Calculated properties

formula & space group & case & theory & result & experiment \\
\hline
B2 ErZn & - & - & PBEsol & V/N 21.5 A^3/atom & - \\
ZrNb4C2N3 & R-3m & - & PBE & mass density 7.770 g/cc; avg. NN distance r$_{NN}$ 2.221 Å; a-axis length 3.176 Å; lattice constant c 38.82 Å; average nearest-neighbor distance at the 6-coordinate Zr site 2.321 Å & - \\
NaCl-type HfC & - & - & r2SCAN & Poisson's ratio (Hill) 0.189; longitudinal wave velocity of the polycrystalline aggregate 6.385 km s⁻¹; polycrystalline transverse sound velocity 3.953 km s⁻¹; elastic Debye temperature θ$_D$ 560.1 K & Poisson's ratio = 0.18 (298 K), Debye temperature = 549 K (calorimetric, per gram-atom of alloy, low-temperature heat capacity) \\
CoFe & Cmmm & - & LDA & electronic DOS in a window of about ±0.2 eV centered on the Fermi energy 1.119 states/eV per atom; mean Fermi speed 3.324 10⁵ m/s; spin polarisation of the electronic states near the Fermi level -57.83 %; maximum local spin moment 2.415 μ_B & CoFe (Pm-3m): ordered moment = 2.9 μB (for Fe, ordered alloy, neutron diffraction and magnetometer) \\
InCuS & Pma2 & - & rVV10 & V/N 24.4 A^3/atom & - \\
GaSb & - & - & PBEsol & V/N 28.5 A^3/atom & - \\
AgAuCu$_3$Al$_5$ & Cm & -3% biaxial strain parallel to (100), zero out-of-plane strain & PBE & electronic DOS in a window of about ±0.2 eV centered on the Fermi energy 0.215 states/eV per atom; average in-plane stress (σ$_{xx}$ + σ$_{yy}$)/2 (tensile > 0) -8.775 GPa & - \\
SrBiNO$_2$ & I4/mcm & - & PBEsol & V/N 14.9 A^3/atom & - \\
Ni$_4$SiGe$_3$ & Pmn2$_1$ & uniaxial strain ε = -3% along [001] & WC & calculated band gap 0.00 eV & - \\
Pt$_2$GeSi & Pmn2$_1$ & uniaxial strain ε = +0.75% along [010] & PET-OMat-S (machine-learned potential) & V/N 16.1 A^3/atom & - \\
chalcopyrite CuGaTe2 & I-42d & +0.75% uniaxial strain along [001] & optB86b-vdW & calculated band gap 0.15 eV & CuGaTe2 (I-42d): band gap = 1.24 eV (300 K, p-type) \\
Ge$_4$SSe$_7$ & C2 & +1% isotropic strain within the (010) plane & r2SCAN & directional harmonic mean hole mass ⟨1/m$_h$*⟩⁻¹ 0.544 m₀; strain energy per atom 0.917 meV/atom; average in-plane stress (σ$_{xx}$ + σ$_{yy}$)/2 (tensile > 0) 0.521 GPa & - \\